Relaxed structures from a DFT study of RhCl(PF3)2 adsorbed on Rh(211) precovered with 5.6 Al per nm²

They can include metastable forms and reference structures, such as a clean host or a free molecule. Learned potentials proposed many of the starting structures, and made any amorphous part.

A slab (Al10ClF6P2Rh121), relaxed in rev-vdW-DF2 with the first 60 atoms held:
140
Lattice="13.4753 0 0 -2.6951 13.2031 0 0 0 27.5" pbc="T T F"
Rh 6.738 0 6
Rh -0.27 1.32 6
Rh 6.199 2.641 6
Rh -0.808 3.961 6
Rh 5.66 5.281 6
Rh -1.347 6.601 6
Rh 5.121 7.922 6
Rh -1.887 9.242 6
Rh 4.582 10.562 6
Rh -2.426 11.883 6
Rh 2.156 0.44 6.778
Rh 8.624 1.76 6.778
Rh 1.617 3.081 6.778
Rh 8.085 4.401 6.778
Rh 1.078 5.721 6.778
Rh 7.546 7.042 6.778
Rh 0.539 8.362 6.778
Rh 7.007 9.682 6.778
Rh 0 11.002 6.778
Rh 6.468 12.323 6.778
Rh 11.05 0.88 7.556
Rh 4.043 2.2 7.556
Rh 10.511 3.521 7.556
Rh 3.504 4.841 7.556
Rh 9.972 6.161 7.556
Rh 2.965 7.482 7.556
Rh 9.433 8.802 7.556
Rh 2.426 10.122 7.556
Rh 8.894 11.443 7.556
Rh 1.887 12.763 7.556
Rh 0 0 8.334
Rh 6.468 1.32 8.334
Rh -0.539 2.641 8.334
Rh 5.929 3.961 8.334
Rh -1.078 5.281 8.334
Rh 5.39 6.601 8.334
Rh -1.617 7.922 8.334
Rh 4.851 9.242 8.334
Rh -2.156 10.562 8.334
Rh 4.312 11.883 8.334
Rh 8.894 0.44 9.112
Rh 1.887 1.76 9.112
Rh 8.355 3.081 9.112
Rh 1.347 4.401 9.112
Rh 7.816 5.721 9.112
Rh 0.808 7.042 9.112
Rh 7.277 8.362 9.112
Rh 0.27 9.682 9.112
Rh 6.738 11.002 9.112
Rh -0.269 12.323 9.112
Rh 4.312 0.88 9.89
Rh 10.78 2.2 9.89
Rh 3.773 3.521 9.89
Rh 10.241 4.841 9.89
Rh 3.234 6.161 9.89
Rh 9.702 7.482 9.89
Rh 2.695 8.802 9.89
Rh 9.163 10.122 9.89
Rh 2.156 11.443 9.89
Rh 8.624 12.763 9.89
Rh 13.193 1.32 10.593
Rh 6.187 2.643 10.597
Rh 12.652 3.96 10.601
Rh 5.648 5.28 10.6
Rh 12.11 6.599 10.603
Rh 5.108 7.922 10.596
Rh 11.574 9.24 10.597
Rh 4.573 10.555 10.603
Rh 11.039 11.882 10.595
Rh 4.032 13.2 10.594
Rh 8.6 1.754 11.448
Rh 8.063 4.387 11.443
Rh 7.518 7.04 11.44
Rh 6.44 12.321 11.446
Rh 2.128 0.434 11.454
Rh 1.589 3.076 11.455
Rh 1.054 5.718 11.453
Rh 0.512 8.357 11.451
Rh 6.979 9.679 11.453
Rh -0.026 10.995 11.454
Rh 11.034 0.885 12.196
Rh 4.032 2.196 12.194
Rh 10.488 3.53 12.234
Rh 3.492 4.837 12.192
Rh 9.951 6.157 12.222
Rh 2.953 7.484 12.191
Rh 9.42 8.803 12.206
Rh 2.417 10.118 12.2
Rh 8.877 11.443 12.191
Rh 1.874 12.757 12.195
Rh 13.467 0 12.933
Rh 6.461 1.313 12.936
Rh 12.926 2.639 12.936
Rh 5.927 3.961 12.948
Rh 12.383 5.282 12.937
Rh 5.375 6.609 12.944
Rh 11.845 7.923 12.938
Rh 11.316 10.564 12.935
Rh 4.305 11.879 12.939
Rh 4.851 9.23 12.96
Rh 8.858 0.428 13.838
Rh 1.849 1.749 13.841
Rh 8.314 3.064 13.819
Rh 1.31 4.392 13.844
Rh 7.781 5.727 13.765
Rh 0.774 7.039 13.838
Rh 7.255 8.368 13.819
Rh 0.247 9.669 13.84
Rh 6.699 10.998 13.817
Rh -0.305 12.311 13.834
Rh 4.302 0.871 14.505
Rh 10.782 2.187 14.513
Rh 3.752 3.518 14.506
Rh 3.205 6.161 14.472
Rh 2.715 8.784 14.527
Rh 9.181 10.148 14.506
Rh 2.151 11.437 14.508
Rh 8.625 12.769 14.499
Rh 10.236 4.852 14.617
Rh 9.686 7.511 14.559
Al 13.101 1.301 15.084
Al 6.066 2.593 15.066
Al 12.564 3.939 15.068
Al 5.498 5.247 15.071
Al 12.044 6.598 15.062
Al 11.496 9.23 15.078
Al 4.461 10.538 15.08
Al 10.958 11.876 15.081
Al 3.933 13.174 15.082
Al 5.06 7.869 15.169
Rh 7.173 6.838 16.25
Cl 9.175 5.12 16.726
F 7.878 10.11 16.995
P 7.851 8.584 17.437
P 6.228 5.848 17.962
F 6.038 4.274 18.054
F 9.271 8.534 18.133
F 4.785 6.272 18.441
F 6.995 8.841 18.75
F 6.97 6.008 19.346

A slab (Al10ClF6P2Rh121), relaxed in rev-vdW-DF2 with the first 60 atoms held:
140
Lattice="13.4753 0 0 -2.6951 13.2031 0 0 0 27.5" pbc="T T F"
Rh 6.738 0 6
Rh -0.27 1.32 6
Rh 6.199 2.641 6
Rh -0.808 3.961 6
Rh 5.66 5.281 6
Rh -1.347 6.601 6
Rh 5.121 7.922 6
Rh -1.887 9.242 6
Rh 4.582 10.562 6
Rh -2.426 11.883 6
Rh 2.156 0.44 6.778
Rh 8.624 1.76 6.778
Rh 1.617 3.081 6.778
Rh 8.085 4.401 6.778
Rh 1.078 5.721 6.778
Rh 7.546 7.042 6.778
Rh 0.539 8.362 6.778
Rh 7.007 9.682 6.778
Rh 0 11.002 6.778
Rh 6.468 12.323 6.778
Rh 11.05 0.88 7.556
Rh 4.043 2.2 7.556
Rh 10.511 3.521 7.556
Rh 3.504 4.841 7.556
Rh 9.972 6.161 7.556
Rh 2.965 7.482 7.556
Rh 9.433 8.802 7.556
Rh 2.426 10.122 7.556
Rh 8.894 11.443 7.556
Rh 1.887 12.763 7.556
Rh 0 0 8.334
Rh 6.468 1.32 8.334
Rh -0.539 2.641 8.334
Rh 5.929 3.961 8.334
Rh -1.078 5.281 8.334
Rh 5.39 6.601 8.334
Rh -1.617 7.922 8.334
Rh 4.851 9.242 8.334
Rh -2.156 10.562 8.334
Rh 4.312 11.883 8.334
Rh 8.894 0.44 9.112
Rh 1.887 1.76 9.112
Rh 8.355 3.081 9.112
Rh 1.347 4.401 9.112
Rh 7.816 5.721 9.112
Rh 0.808 7.042 9.112
Rh 7.277 8.362 9.112
Rh 0.27 9.682 9.112
Rh 6.738 11.002 9.112
Rh -0.269 12.323 9.112
Rh 4.312 0.88 9.89
Rh 10.78 2.2 9.89
Rh 3.773 3.521 9.89
Rh 10.241 4.841 9.89
Rh 3.234 6.161 9.89
Rh 9.702 7.482 9.89
Rh 2.695 8.802 9.89
Rh 9.163 10.122 9.89
Rh 2.156 11.443 9.89
Rh 8.624 12.763 9.89
Rh 13.193 1.318 10.596
Rh 6.187 2.64 10.592
Rh 12.652 3.964 10.601
Rh 5.648 5.29 10.607
Rh 12.115 6.603 10.6
Rh 5.109 7.918 10.603
Rh 11.575 9.238 10.61
Rh 4.573 10.556 10.607
Rh 11.032 11.872 10.612
Rh 4.036 13.197 10.598
Rh 8.597 1.755 11.448
Rh 8.056 4.392 11.447
Rh 1.051 5.712 11.447
Rh -0.022 11.004 11.441
Rh 6.444 12.327 11.447
Rh 2.127 0.432 11.453
Rh 1.588 3.075 11.456
Rh 7.517 7.032 11.463
Rh 0.508 8.357 11.454
Rh 6.982 9.677 11.455
Rh 11.036 0.869 12.208
Rh 4.025 2.195 12.192
Rh 10.496 3.513 12.191
Rh 3.496 4.839 12.195
Rh 9.954 6.159 12.184
Rh 2.958 7.479 12.186
Rh 9.416 8.803 12.196
Rh 2.421 10.129 12.183
Rh 8.882 11.427 12.224
Rh 1.884 12.762 12.194
Rh 13.464 -0.001 12.939
Rh 6.461 1.325 12.933
Rh 12.924 2.639 12.938
Rh 5.918 3.95 12.93
Rh 12.387 5.28 12.942
Rh 5.384 6.616 12.983
Rh 11.846 7.918 12.977
Rh 4.834 9.237 12.96
Rh 11.307 10.56 12.953
Rh 4.321 11.877 12.963
Rh 8.862 0.434 13.832
Rh 1.845 1.75 13.835
Rh 8.32 3.074 13.838
Rh 1.304 4.39 13.847
Rh 7.764 5.703 13.836
Rh 0.769 7.019 13.815
Rh 7.221 8.38 13.841
Rh 0.252 9.693 13.803
Rh 6.724 11.014 13.778
Rh -0.3 12.314 13.844
Rh 9.643 7.432 14.423
Rh 4.302 0.882 14.507
Rh 10.772 2.207 14.508
Rh 3.76 3.515 14.507
Rh 10.24 4.848 14.509
Rh 3.201 6.16 14.487
Rh 2.652 8.784 14.47
Rh 2.138 11.435 14.508
Rh 8.643 12.775 14.529
Rh 9.29 10.088 14.797
Al 13.096 1.319 15.088
Al 6.088 2.618 15.081
Al 12.551 3.949 15.086
Al 5.523 5.228 15.063
Al 11.993 6.589 15.132
Al -1.865 9.208 15.112
Al 4.397 10.518 15.113
Al 10.995 11.908 15.088
Al 3.904 13.195 15.058
Al 4.943 7.898 15.196
Rh 6.677 9.831 16.163
F -1.367 7.97 16.409
P 8.782 9.366 16.772
Cl 5.641 7.76 17.331
F 9.083 7.896 17.331
P 6.388 11.398 17.652
F 5.135 12.393 17.69
F 7.502 12.51 17.791
F 9.417 10.108 18.042
F 6.316 10.97 19.171

A slab (Al10ClF6P2Rh121), relaxed in rev-vdW-DF2 with the first 60 atoms held:
140
Lattice="13.4753 0 0 -2.6951 13.2031 0 0 0 27.5" pbc="T T F"
Rh 6.738 0 6
Rh -0.27 1.32 6
Rh 6.199 2.641 6
Rh -0.808 3.961 6
Rh 5.66 5.281 6
Rh -1.347 6.601 6
Rh 5.121 7.922 6
Rh -1.887 9.242 6
Rh 4.582 10.562 6
Rh -2.426 11.883 6
Rh 2.156 0.44 6.778
Rh 8.624 1.76 6.778
Rh 1.617 3.081 6.778
Rh 8.085 4.401 6.778
Rh 1.078 5.721 6.778
Rh 7.546 7.042 6.778
Rh 0.539 8.362 6.778
Rh 7.007 9.682 6.778
Rh 0 11.002 6.778
Rh 6.468 12.323 6.778
Rh 11.05 0.88 7.556
Rh 4.043 2.2 7.556
Rh 10.511 3.521 7.556
Rh 3.504 4.841 7.556
Rh 9.972 6.161 7.556
Rh 2.965 7.482 7.556
Rh 9.433 8.802 7.556
Rh 2.426 10.122 7.556
Rh 8.894 11.443 7.556
Rh 1.887 12.763 7.556
Rh 0 0 8.334
Rh 6.468 1.32 8.334
Rh -0.539 2.641 8.334
Rh 5.929 3.961 8.334
Rh -1.078 5.281 8.334
Rh 5.39 6.601 8.334
Rh -1.617 7.922 8.334
Rh 4.851 9.242 8.334
Rh -2.156 10.562 8.334
Rh 4.312 11.883 8.334
Rh 8.894 0.44 9.112
Rh 1.887 1.76 9.112
Rh 8.355 3.081 9.112
Rh 1.347 4.401 9.112
Rh 7.816 5.721 9.112
Rh 0.808 7.042 9.112
Rh 7.277 8.362 9.112
Rh 0.27 9.682 9.112
Rh 6.738 11.002 9.112
Rh -0.269 12.323 9.112
Rh 4.312 0.88 9.89
Rh 10.78 2.2 9.89
Rh 3.773 3.521 9.89
Rh 10.241 4.841 9.89
Rh 3.234 6.161 9.89
Rh 9.702 7.482 9.89
Rh 2.695 8.802 9.89
Rh 9.163 10.122 9.89
Rh 2.156 11.443 9.89
Rh 8.624 12.763 9.89
Rh 6.726 0.005 10.603
Rh 13.192 1.319 10.594
Rh 6.186 2.638 10.597
Rh 12.652 3.958 10.597
Rh 5.649 5.277 10.601
Rh 12.115 6.599 10.596
Rh 5.114 7.916 10.596
Rh 11.573 9.241 10.595
Rh 4.571 10.561 10.592
Rh 11.036 11.879 10.593
Rh 1.055 5.718 11.448
Rh 0.516 8.358 11.446
Rh 6.983 9.677 11.45
Rh 6.441 12.316 11.447
Rh 2.127 0.432 11.453
Rh 8.598 1.754 11.452
Rh 1.587 3.075 11.455
Rh 8.057 4.391 11.454
Rh 7.52 7.042 11.454
Rh -0.029 10.997 11.454
Rh 11.033 0.881 12.195
Rh 4.03 2.193 12.189
Rh 10.488 3.538 12.244
Rh 3.49 4.841 12.19
Rh 9.953 6.163 12.207
Rh 2.962 7.483 12.191
Rh 9.414 8.78 12.239
Rh 2.413 10.121 12.193
Rh 8.878 11.436 12.196
Rh 1.876 12.761 12.197
Rh 12.927 2.637 12.934
Rh 5.913 3.943 12.946
Rh 12.391 5.279 12.928
Rh 11.853 7.925 12.922
Rh 4.844 9.244 12.935
Rh 11.309 10.562 12.934
Rh 4.306 11.878 12.936
Rh 10.768 13.198 12.931
Rh 6.461 1.33 12.962
Rh 5.391 6.597 12.951
Rh 8.86 0.43 13.813
Rh 1.838 1.741 13.844
Rh 8.334 3.069 13.848
Rh 1.304 4.396 13.843
Rh 7.768 5.691 13.793
Rh 0.797 7.04 13.816
Rh 7.236 8.356 13.83
Rh 0.234 9.673 13.833
Rh 6.702 10.996 13.838
Rh -0.306 12.313 13.839
Rh 4.294 0.884 14.519
Rh 10.796 2.187 14.517
Rh 3.72 3.504 14.464
Rh 3.222 6.153 14.51
Rh 2.692 8.804 14.506
Rh 9.159 10.133 14.512
Rh 2.144 11.434 14.506
Rh 8.623 12.76 14.504
Rh 10.273 4.845 14.596
Rh 9.723 7.497 14.579
Al -1.345 6.604 15.038
Al 13.102 1.291 15.085
Al 12.58 3.931 15.078
Al 5.49 5.229 15.078
Al 4.993 7.906 15.069
Al 11.498 9.237 15.072
Al 4.474 10.541 15.082
Al 10.943 11.865 15.081
Al 3.901 13.162 15.06
Al 6.026 2.623 15.159
Rh 7.57 4.253 16.253
Cl 9.453 6.159 16.605
F 8.93 1.224 17.093
P 8.524 2.697 17.509
P 6.541 5.221 17.929
F 6.217 6.777 17.952
F 9.87 3.089 18.238
F 5.143 4.694 18.437
F 7.698 2.276 18.796
F 7.293 5.185 19.32

A slab (Al10ClF6P2Rh121), relaxed in rev-vdW-DF2 with the first 60 atoms held:
140
Lattice="13.4753 0 0 -2.6951 13.2031 0 0 0 27.5" pbc="T T F"
Rh 6.738 0 6
Rh -0.27 1.32 6
Rh 6.199 2.641 6
Rh -0.808 3.961 6
Rh 5.66 5.281 6
Rh -1.347 6.601 6
Rh 5.121 7.922 6
Rh -1.887 9.242 6
Rh 4.582 10.562 6
Rh -2.426 11.883 6
Rh 2.156 0.44 6.778
Rh 8.624 1.76 6.778
Rh 1.617 3.081 6.778
Rh 8.085 4.401 6.778
Rh 1.078 5.721 6.778
Rh 7.546 7.042 6.778
Rh 0.539 8.362 6.778
Rh 7.007 9.682 6.778
Rh 0 11.002 6.778
Rh 6.468 12.323 6.778
Rh 11.05 0.88 7.556
Rh 4.043 2.2 7.556
Rh 10.511 3.521 7.556
Rh 3.504 4.841 7.556
Rh 9.972 6.161 7.556
Rh 2.965 7.482 7.556
Rh 9.433 8.802 7.556
Rh 2.426 10.122 7.556
Rh 8.894 11.443 7.556
Rh 1.887 12.763 7.556
Rh 0 0 8.334
Rh 6.468 1.32 8.334
Rh -0.539 2.641 8.334
Rh 5.929 3.961 8.334
Rh -1.078 5.281 8.334
Rh 5.39 6.601 8.334
Rh -1.617 7.922 8.334
Rh 4.851 9.242 8.334
Rh -2.156 10.562 8.334
Rh 4.312 11.883 8.334
Rh 8.894 0.44 9.112
Rh 1.887 1.76 9.112
Rh 8.355 3.081 9.112
Rh 1.347 4.401 9.112
Rh 7.816 5.721 9.112
Rh 0.808 7.042 9.112
Rh 7.277 8.362 9.112
Rh 0.27 9.682 9.112
Rh 6.738 11.002 9.112
Rh -0.269 12.323 9.112
Rh 4.312 0.88 9.89
Rh 10.78 2.2 9.89
Rh 3.773 3.521 9.89
Rh 10.241 4.841 9.89
Rh 3.234 6.161 9.89
Rh 9.702 7.482 9.89
Rh 2.695 8.802 9.89
Rh 9.163 10.122 9.89
Rh 2.156 11.443 9.89
Rh 8.624 12.763 9.89
Rh 13.193 1.315 10.602
Rh 6.186 2.643 10.599
Rh 12.654 3.961 10.598
Rh 5.645 5.285 10.608
Rh 12.105 6.606 10.614
Rh 5.109 7.923 10.61
Rh 11.575 9.242 10.609
Rh 4.574 10.551 10.613
Rh 11.036 11.878 10.601
Rh 4.031 13.194 10.602
Rh 2.127 0.438 11.445
Rh 8.597 1.756 11.449
Rh 8.061 4.379 11.429
Rh 7.522 7.034 11.437
Rh 0.516 8.354 11.443
Rh 6.44 12.323 11.441
Rh 1.588 3.076 11.457
Rh 1.045 5.717 11.458
Rh 6.978 9.675 11.454
Rh -0.028 10.996 11.452
Rh 11.032 0.886 12.192
Rh 4.032 2.201 12.194
Rh 10.493 3.527 12.211
Rh 3.49 4.838 12.195
Rh 9.945 6.168 12.233
Rh 2.957 7.478 12.181
Rh 9.426 8.793 12.197
Rh 2.433 10.121 12.187
Rh 8.884 11.443 12.18
Rh 1.877 12.766 12.188
Rh 6.462 1.318 12.94
Rh 12.927 2.641 12.941
Rh 12.377 5.279 12.942
Rh 10.774 13.202 12.944
Rh 5.925 3.966 12.959
Rh 5.37 6.604 12.966
Rh 11.842 7.924 12.954
Rh 4.854 9.223 13.031
Rh 11.314 10.565 12.978
Rh 4.309 11.882 12.953
Rh 7.782 5.702 13.732
Rh 8.861 0.43 13.841
Rh 1.843 1.748 13.842
Rh 8.321 3.073 13.83
Rh 1.31 4.399 13.847
Rh 7.256 8.346 13.791
Rh 0.258 9.666 13.81
Rh 6.703 11.012 13.789
Rh -0.297 12.326 13.807
Rh 0.752 7.03 13.862
Rh 9.101 10.158 14.42
Rh 4.301 0.875 14.504
Rh 10.776 2.196 14.509
Rh 3.742 3.514 14.505
Rh 10.238 4.84 14.537
Rh 3.216 6.188 14.49
Rh 2.651 8.771 14.451
Rh 2.14 11.431 14.499
Rh 8.633 12.761 14.509
Rh 9.749 7.569 14.812
Al 13.095 1.294 15.087
Al 6.075 2.604 15.076
Al 12.553 3.932 15.085
Al 5.457 5.215 15.134
Al 12.036 6.565 15.089
Al 11.566 9.275 15.115
Al 4.401 10.533 15.123
Al 10.939 11.85 15.133
Al 3.915 13.188 15.076
Al 5.136 7.883 15.26
Rh 7.272 6.678 16.11
F -1.908 10.615 16.409
P 8.878 8.06 16.753
Cl 5.075 9.602 17.066
F 8.56 9.555 17.236
P 6.525 6.157 18.066
F 9.716 7.688 18.064
F 4.981 5.908 18.332
F 7.063 4.833 18.747
F 6.773 7.132 19.285
